Formula; Space group; Case; Functional; Surface energy [J/m²]
MgRh2Si(331); Fm-3m; -; DFT-r2SCAN; 1.64
MnFeSi2; P21; (100) surface; DFT-r2SCAN; 1.94